Formula; Method; Remark; Result
Sb for Ge in the film (site 17, with 5 Ti, 1 Ge and 3 Si as neighbours) at a contact of amorphous Ti0.50(Si,Ge)0.50 on Si0.5Ge0.5, wide sample 3; a tunnelling model on HSE06+SOC; -; log₁₀(ρc in Ω·cm²) -8.78
Ga for Si in the film (site 3, with 6 Ti and 2 Si as neighbours) at a contact of amorphous Ti0.50Si0.50 on Si, sample 6; PET-MAD (a learned potential, unrelaxed); -; segregation energy ΔE_seg vs. bulk -0.0221 eV
Pb migration along O-Si⁴⁺-O at the Si(001)/SiO2 interface under +0.7% strain (model A, around site 8, Si-O-Si angles 134° and 125°); r²SCAN (VASP, on a learned potential's structure); -; "formation energy referenced to the atom in crystalline Si 2.93 eV; site energy difference (final site minus initial site) -0.848 eV"
oxygen adsorbed on a single atomic layer of titanium on rhenium (0001); HSE06 (VASP); may be unconverged; work-function change Δφ at 1/4 monolayer 0.36 eV
In for Si in plane 2 (site 4, with 2 Hf and 4 Si as neighbours) at a contact of amorphous Hf0.50Si0.50 on Si, sample 3; a tunnelling model on r²SCAN (VASP, relaxed); -; log₁₀(ρc in Ω·cm²) -8.72
O* on the Ir(111)-supported Co monolayer with -4.8% applied strain; PET-MAD (a learned potential); -; "adsorption energy of oxygen at a coverage of 1/4 ML -4.57 eV; differential Ead of O (θ from 1/4 to 1/2 ML) -3.87 eV; differential O adsorption energy from 1/2 to 1 ML -3.05 eV; wavenumber of the perpendicular mode of adsorbed O at 1/4 ML 499 cm-1"
Σ5(310) grain boundary of W doped interstitially with H at site 1; PET-MAD (a learned potential); -; "mean segregation energy ΔE_seg per point defect -1.05 eV; excess volume 0.393 Å"
P replacing Si in atomic plane 1 of the interface between amorphous Ti0.50Si0.50 and Si (site 6, coordinated to 4 Ti and 3 Si, wide sample 4); a tunnelling model on HSE06+SOC; -; log₁₀(ρc in Ω·cm²) -9.25
Si hopping along O-Si⁴⁺-O in amorphous SiO2 with an oxygen vacancy (around 13: Si-O-Si 120° and 151°); r²SCAN (VASP, on a learned potential's structure); -; "formation energy referenced to the atom in crystalline Si 4.62 eV; site energy difference (final site minus initial site) 0.141 eV; migration barrier Em 1.36 eV"
C hopping along Si⁰-Sn(for Si³⁺)-O at a Si(110)/SiO2 interface, model D (entry 7: Si-Si 2.23 Å, Si-O-Si 127°); PET-MAD (a learned potential); -; "site energy difference (final site minus initial site) 2.94 eV; migration barrier Em 3.99 eV"
S at void site 2 (neighbors: 1 Ti, 4 Ge, 1 Si) in the film of an a-Ti0.50(Si,Ge)0.50/Si0.5Ge0.5 contact (wide sample 3); PET-MAD (a learned potential, unrelaxed); -; segregation energy ΔE_seg vs. bulk 0.386 eV
Σ17(410) grain boundary in Mo with O at interstitial site 1; PET-MAD (a learned potential); -; "mean segregation energy ΔE_seg per point defect -3.04 eV; grain boundary energy per unit area 0.66 J m-2; excess volume 0.314 Å"
O2 on a one-atom-thick Cu overlayer on Co(0001) in the presence of 1/4 ML of O adatoms; PET-MAD (a learned potential); -; "barrier to O2 dissociation 0.00 eV; O2 dissociative chemisorption energy -1.44 eV"
(10-15) grain boundary in Ru with C in hole 1 and S for its roomy atom and S for its tight atom; PET-MAD (a learned potential); -; "mean segregation energy ΔE_seg per point defect -1.05 eV; grain boundary energy per unit area 0.163 J m-2; excess volume 1.06 Å"
Σ5(210) grain boundary of Cu doped interstitially with Si at site 1; r²SCAN (our DFT code, relaxing); -; "mean segregation energy ΔE_seg per point defect -0.408 eV; grain boundary energy per unit area 0.546 J m-2; excess volume 1.02 Å; RA product 0.5644 fΩ m²"
monolayer V/Ir(111) surface with adsorbed oxygen; r²SCAN (our DFT code); -; "adsorption energy of oxygen at a coverage of 1/4 ML -6.15 eV; differential Ead of O (θ from 1/4 to 1/2 ML) -5.32 eV; differential O adsorption energy from 1/2 to 1 ML -4.10 eV; work-function change Δφ at 1/4 monolayer -0.14 eV; wavenumber of the perpendicular mode of adsorbed O at 1/4 ML 530 cm-1"
O2 on Os(0001), with oxygen at 3/4 ML; BEEF-vdW (Quantum ESPRESSO); -; "barrier to O2 dissociation 0.67 eV; O2 dissociative chemisorption energy -2.33 eV; surface work function φ prior to O2 adsorption 6.36 eV"
B hopping along Si⁰-Si²⁺-O at a Si(001)/SiO2 interface, model A (entry 34: Si-Si 2.38 Å, Si-O-Si 142°); PET-MAD (a learned potential); -; "site energy difference (final site minus initial site) -0.549 eV; migration barrier Em 0.212 eV"
Ru (11-23) GB + 2 S (interstitial, sites 2 and 3); r²SCAN; -; "mean segregation energy ΔE_seg per point defect -2.51 eV; grain boundary energy per unit area -1.04 J m-2; excess volume 1.08 Å; RA product 0.854 fΩ m²"
Σ5(310) grain boundary in Mo with C at interstitial site 3 (2-fold supercell); PET-MAD (a learned potential); -; "mean segregation energy ΔE_seg per point defect -2.30 eV; excess volume 0.316 Å"
Si hopping along Si²⁺-O-Ge(for Si³⁺) at a Si(001)/SiO2 interface, model A (across 18: Si-O-Si 144°) at +0.7% strain; PET-MAD (a learned potential); -; "site energy difference (final site minus initial site) -0.649 eV; migration barrier Em 0.365 eV"
AlCl insertion step at the H3Si–NHSiH3 bond; ωB97M-V (PySCF, def2-TZVPD); -; "binding energy Eb of the complex 22.26 kJ mol⁻¹; insertion barrier relative to separated reactants 76.52 kJ mol⁻¹; reaction energy E_rxn -103.36 kJ mol⁻¹"
P in a void of the film (site 2, with 2 Ti, 3 Ge and 1 Si as neighbours) at a contact of amorphous Ti0.50(Si,Ge)0.50 on Si0.5Ge0.5, sample 17; r²SCAN (VASP, relaxed); -; "segregation energy ΔE_seg vs. bulk -1.24 eV; change in electron Schottky barrier height -0.0767 eV; V_doped − V_undoped 1.51 Å3"
B hopping along Si³⁺-O-Ga(for Si⁴⁺) at a rough Si(001)/SiO2 interface (across 28: Si-O-Si 163°) at +4.4% strain; HSE06; -; "site energy difference (final site minus initial site) -0.0347 eV; migration barrier Em 1.57 eV"
oxygen on a monolayer of Rh on Ir(111), after 1000 L of O2 at 400 K; PET-MAD (a learned potential); -; "differential E_ads(O) at final coverage -1.63 eV; average oxygen chemisorption energy -2.42 eV"
boron replacing silicon at site 1 (surrounded by 2 Ge and 2 Si) in atomic layer 3 of sample 1 of an amorphous Ti0.62(Si,Ge)0.38 contact on Si0.5Ge0.5; r²SCAN; -; "V_doped − V_undoped -12.0 Å3; energy left over after taking out the dopant atom 0.00085 eV; residual volume change after dopant removal (absolute value) 0.30 Å3"
Si hopping along C(for Si²⁺)-NH(for O)-Si⁴⁺ at a Si(001)/SiO2 interface, model A (across 19: Si-O-Si 144°); HSE06; -; "formation energy referenced to the atom in crystalline Si 2.06 eV; site energy difference (final site minus initial site) 1.42 eV"
a Σ3(112) grain boundary in Cu with S in hole 1 and O in hole 2 and O for its tight atom; LDA (VASP, on a learned potential's structure); -; "mean segregation energy ΔE_seg per point defect -0.754 eV; grain boundary energy per unit area -1.66 J m-2"
phosphorus migrating across the O–Si(IV)–O unit around site 144 in SiO2 glass (model A, 174° and 131° Si–O–Si bridges); PET-MAD (a learned potential); -; "formation energy referenced to the atom in crystalline Si 4.79 eV; site energy difference (final site minus initial site) -0.859 eV"
oxygen on a monolayer of Cu on Ir on Cu(111) at +10% strain; PET-MAD (a learned potential); -; "adsorption energy of oxygen at a coverage of 1/4 ML -3.02 eV; differential Ead of O (θ from 1/4 to 1/2 ML) -2.11 eV; differential O adsorption energy from 1/2 to 1 ML -0.941 eV; wavenumber of the perpendicular mode of adsorbed O at 1/4 ML 431 cm-1"
H migration along O–Si⁴⁺–CH2 (CH2 in place of O) in amorphous SiO2 (model E, around 31, Si–O–Si bond angles of 120° and 120°); PET-MAD (a learned potential); -; "formation energy referenced to the atom in crystalline Si -0.59 eV; migration barrier Em 1.37 eV"
Cu Σ5(100) twist boundary with V_Cu at the compressed site; LDA (VASP, on a learned potential's structure); -; "mean segregation energy ΔE_seg per point defect -0.0722 eV; grain boundary energy per unit area 1.57 J m-2"